DFT-r2SCAN predicts that ZrO2 (Pca2₁) doped with Ti at 6.25% of the cation sublattice (uniform cation-plane-crossing switching path through Pbcm (oxygen crosses), (111) film, ε_biax = -3%, one quasirandom Zr30Ti2O64 cell) (remark: the same calculation in r2SCAN+rVV10 missed its lab check; real films switch at far lower fields) has an intrinsic coercive field from the path's steepest slope (forward) of 12.2 MV/cm and an intrinsic coercive field from the path's steepest slope (backward) of 11.5 MV/cm.
DFT-PBEsol gives wurtzite-structure GaN with an overall cation-site Sc fraction of 25% and the dopants placed only in every other basal plane (free of stress, Ga36Sc12N48 per cell, coherent 180° polarization switching through the hexagonal layered form) (remark: the same calculation in r2SCAN+rVV10 missed its lab check; real films switch at far lower fields) an intrinsic coercive field from the path's steepest slope (forward) of 28.3 MV/cm and an intrinsic coercive field from the path's steepest slope (backward) of 28.4 MV/cm.
DFT-r2SCAN gives wurtzite AlN with Mg on 12.5% of the cation sites and Sn on 12.5% of the cation sites (stress-free, one quasi-random Al36Mg6Sn6N48 cell, uniform polarization reversal through the layered hexagonal structure) (remark: the same calculation in r2SCAN+rVV10 missed its lab check; real films switch at far lower fields) an intrinsic coercive field from the path's steepest slope (forward) of 27.4 MV/cm and an intrinsic coercive field from the path's steepest slope (backward) of 26.8 MV/cm.
DFT-r2SCAN predicts that polar orthorhombic (Pca21) Hf0.5Zr0.5O2 with Y on 3.12% of the cation sites, Sc on 3.12% of the cation sites and compensating vacancies on 1.56% of the O sites (stress-free, one quasi-random Hf15Zr15YScO63 cell, uniform polarization reversal with the polar and spacer layers swapping roles) (remark: the same calculation in r2SCAN+rVV10 missed its lab check; another path to the same state is lower; real films switch at far lower fields) has an intrinsic coercive field from the path's steepest slope (forward) of 14.7 MV/cm and an intrinsic coercive field from the path's steepest slope (backward) of 11.4 MV/cm.
DFT-r2SCAN predicts that polar orthorhombic ZrO2 (space group 29) with cation-site Sc at 6.25% and compensating O vacancies on 1.56% of the O sublattice (uniform switching with polar-spacer interchange, (111) film, ε_biax = -3%, one quasirandom Zr30Sc2O63 cell) (remark: the same calculation in r2SCAN+rVV10 missed its lab check; real films switch at far lower fields) has an intrinsic coercive field from the path's steepest slope (forward) of 10.7 MV/cm and an intrinsic coercive field from the path's steepest slope (backward) of 8.2 MV/cm.
DFT (LDA) predicts that zinc- and silicon-codoped wurtzite GaN, with 25% and 25% of cation sites occupied, respectively (0 GPa, one Ga24Zn12Si12N48 quasirandom supercell, spatially uniform +P to −P switching through P6_3/mmc) (remark: the same calculation in r2SCAN+rVV10 missed its lab check; real films switch at far lower fields) has an intrinsic coercive field from the path's steepest slope (forward) of 45.9 MV/cm and an intrinsic coercive field from the path's steepest slope (backward) of 44.2 MV/cm.
r²SCAN+rVV10 gives Gd- and Ta-codoped o-Hf0.5Zr0.5O2 (Pca2₁), Gd at 6.25% and Ta at 6.25% of the cation sublattice (no applied stress, one quasirandom Hf14Zr14Gd2Ta2O64 supercell, single-domain homogeneous reversal, Pbcm-mediated, O crossing from one side of the cation planes to the other) (remark: this method missed its lab check; real films switch at far lower fields) an intrinsic coercive field from the path's steepest slope (forward) of 15.7 MV/cm and an intrinsic coercive field from the path's steepest slope (backward) of 15.6 MV/cm.
r²SCAN+rVV10 predicts that wurtzite AlN doped with 16.7% Sc on the cation sites ((0001)-oriented film at +1% epitaxial strain, biaxial, one Al40Sc8N48 special quasirandom structure, uniform switching through the hexagonal layered (h-BN-type) phase) (remark: this method missed its lab check; real films switch at far lower fields) has an intrinsic coercive field from the path's steepest slope (forward) of 26.2 MV/cm and an intrinsic coercive field from the path's steepest slope (backward) of 26.4 MV/cm.
r²SCAN+rVV10 gives Pca21-phase ZrO2 with lanthanum on 6.25% of its cation sites, 1.56% of its O sites vacant to compensate and a further 1.56% vacant without compensation (all stresses relaxed to zero, one SQS model Zr30La2O62, homogeneous (not domain-wall) switching with polar and spacer layers swapped) (remark: this method missed its lab check; real films switch at far lower fields) an intrinsic coercive field from the path's steepest slope (forward) of 7.9 MV/cm and an intrinsic coercive field from the path's steepest slope (backward) of 3.4 MV/cm.
DFT-r2SCAN gives Si-doped polar orthorhombic (Pca2_1) HfO2 with Si on 6.25% of the cation sites and uncompensated vacancies on 3.12% of the O sites (no applied stress, one quasirandom Hf30Si2O62 supercell, single-domain homogeneous reversal by way of the T phase (P4_2/nmc)) (remark: the same calculation in r2SCAN+rVV10 missed its lab check; the tetragonal structure is distorted; real films switch at far lower fields) an intrinsic coercive field from the path's steepest slope (forward) of 14.6 MV/cm and an intrinsic coercive field from the path's steepest slope (backward) of 8.5 MV/cm.
DFT-r2SCAN predicts that polar orthorhombic Hf0.5Zr0.5O2 (space group 29) with cation-site Y at 6.25% and compensating O vacancies on 1.56% of the O sublattice (biaxially strained (-2%) (111) film, single Hf15Zr15Y2O63 SQS, coherent polarization reversal through the tetragonal structure) (remark: the same calculation in r2SCAN+rVV10 missed its lab check; real films switch at far lower fields) has an intrinsic coercive field from the path's steepest slope (forward) of 8.1 MV/cm and an intrinsic coercive field from the path's steepest slope (backward) of 7.0 MV/cm.
DFT-r2SCAN gives Hf0.5Zr0.5O2 (Pca2₁) doped with Si at 6.25% of the cation sublattice (uniform switching with polar-spacer interchange, (111) film, ε_biax = 0%, one quasirandom Hf15Zr15Si2O64 cell) (remark: the same calculation in r2SCAN+rVV10 missed its lab check; another path to the same state is lower; real films switch at far lower fields) an intrinsic coercive field from the path's steepest slope (forward) of 9.3 MV/cm and an intrinsic coercive field from the path's steepest slope (backward) of 10.0 MV/cm.
DFT-r2SCAN predicts that charge-compensated Mo-doped polar orthorhombic HfO2 (Pca2_1) with Mo on 6.25% and vacancies on 3.12% of the cation sites (all stresses relaxed to zero, one SQS model Hf29Mo2O64, homogeneous (not domain-wall) switching with polar and spacer layers swapped) (remark: the same calculation in r2SCAN+rVV10 missed its lab check; another path to the same state is lower; real films switch at far lower fields) has an intrinsic coercive field from the path's steepest slope (forward) of 17.6 MV/cm and an intrinsic coercive field from the path's steepest slope (backward) of 13.6 MV/cm.
DFT-PBEsol gives polar orthorhombic (Pca21) ZrO2 with Ge on 6.25% of the cation sites ((111) film at +2% biaxial strain, one quasi-random Zr30Ge2O64 cell, uniform polarization reversal with oxygen crossing the cation planes, through Pbcm) (remark: the same calculation in r2SCAN+rVV10 missed its lab check; the polar phase is strongly distorted; real films switch at far lower fields) an intrinsic coercive field from the path's steepest slope (forward) of 18.9 MV/cm and an intrinsic coercive field from the path's steepest slope (backward) of 16.6 MV/cm.
r²SCAN+rVV10 predicts that Hf0.5Zr0.5O2 (Pca2₁) doped with Ge at 6.25% of the cation sublattice (biaxially strained (-1%) (001) film, single Hf15Zr15Ge2O64 SQS, coherent polarization reversal through the tetragonal structure) (remark: this method missed its lab check; real films switch at far lower fields) has an intrinsic coercive field from the path's steepest slope (forward) of 8.7 MV/cm and an intrinsic coercive field from the path's steepest slope (backward) of 10.5 MV/cm.
DFT-PBEsol gives wurtzite Al0.83Sc0.17N with Gd on 2.08% of the cation sites (stress-free, one quasi-random Al39Sc8GdN48 cell, uniform polarization reversal through the layered hexagonal structure) (remark: the same calculation in r2SCAN+rVV10 missed its lab check; real films switch at far lower fields) an intrinsic coercive field from the path's steepest slope (forward) of 17.2 MV/cm and an intrinsic coercive field from the path's steepest slope (backward) of 17.5 MV/cm.
DFT-PBEsol predicts that polar orthorhombic (Pca21) HfO2 with Ni on 6.25% of the cation sites and compensating vacancies on 3.12% of the O sites (stress-free, one quasi-random Hf30Ni2O62 cell, uniform polarization reversal through the tetragonal structure) (remark: the same calculation in r2SCAN+rVV10 missed its lab check; the tetragonal structure is distorted; real films switch at far lower fields) has an intrinsic coercive field from the path's steepest slope (forward) of 24.9 MV/cm and an intrinsic coercive field from the path's steepest slope (backward) of 15.3 MV/cm.
r²SCAN+rVV10 gives polar orthorhombic (Pca21) ZrO2 with Y on 6.25% of the cation sites, compensating vacancies on 1.56% of the O sites and uncompensated vacancies on 1.56% of the O sites (stress-free, one quasi-random Zr30Y2O62 cell, uniform polarization reversal with oxygen crossing the cation planes, through Pbcm) (remark: this method missed its lab check; real films switch at far lower fields) an intrinsic coercive field from the path's steepest slope (forward) of 14.0 MV/cm and an intrinsic coercive field from the path's steepest slope (backward) of 13.0 MV/cm.
r²SCAN+rVV10 gives polar orthorhombic Hf0.5Zr0.5O2 (space group 29) with cation-site Sc at 6.25% and compensating O vacancies on 1.56% of the O sublattice (biaxially strained (-3%) (001) film, single Hf15Zr15Sc2O63 SQS, coherent polarization reversal through the tetragonal structure) (remark: this method missed its lab check; real films switch at far lower fields) an intrinsic coercive field from the path's steepest slope (forward) of 11.8 MV/cm and an intrinsic coercive field from the path's steepest slope (backward) of 11.4 MV/cm.
DFT-r2SCAN predicts that wurtzite GaN doped with 8.33% Lu on the cation sites ((0001)-oriented film at +2% epitaxial strain, biaxial, one Ga44Lu4N48 special quasirandom structure, uniform switching through the hexagonal layered (h-BN-type) phase) (remark: the same calculation in r2SCAN+rVV10 missed its lab check; real films switch at far lower fields) has an intrinsic coercive field from the path's steepest slope (forward) of 34.2 MV/cm and an intrinsic coercive field from the path's steepest slope (backward) of 34.4 MV/cm.
r²SCAN+rVV10 gives polar orthorhombic HfO2 (space group 29) with cation-site Sr at 3.12% and compensating O vacancies on 1.56% of the O sublattice (uniform switching with polar-spacer interchange, (111) film, ε_biax = -1%, one quasirandom Hf31SrO63 cell) (remark: this method missed its lab check; real films switch at far lower fields) an intrinsic coercive field from the path's steepest slope (forward) of 15.4 MV/cm and an intrinsic coercive field from the path's steepest slope (backward) of 12.7 MV/cm.
r²SCAN+rVV10 gives wurtzite Al0.75Sc0.25N doped with 8.33% B on the cation sites ((0001)-oriented film at +3% epitaxial strain, biaxial, one Al32Sc12B4N48 special quasirandom structure, uniform switching through the hexagonal layered (h-BN-type) phase) (remark: this method missed its lab check; real films switch at far lower fields) an intrinsic coercive field from the path's steepest slope (forward) of 19.2 MV/cm and an intrinsic coercive field from the path's steepest slope (backward) of 18.6 MV/cm.
DFT (LDA) predicts that the noncentrosymmetric orthorhombic Pca2₁ polymorph of HfO2 (biaxial strain +2% in the (111) film plane, domain-wall-free switching along the path that swaps polar and spacer layers) (remark: the same calculation in r2SCAN+rVV10 missed its lab check; real films switch at far lower fields) has an intrinsic coercive field from the path's steepest slope (forward) of 19.2 MV/cm and an intrinsic coercive field from the path's steepest slope (backward) of 19.2 MV/cm.
r²SCAN+rVV10 gives polar orthorhombic ZrO2 (space group 29) with cation-site Gd at 6.25% and compensating O vacancies on 1.56% of the O sublattice (uniform switching with polar-spacer interchange, (001) film, ε_biax = 0%, one quasirandom Zr30Gd2O63 cell) (remark: this method missed its lab check; real films switch at far lower fields) an intrinsic coercive field from the path's steepest slope (forward) of 5.2 MV/cm and an intrinsic coercive field from the path's steepest slope (backward) of 5.3 MV/cm.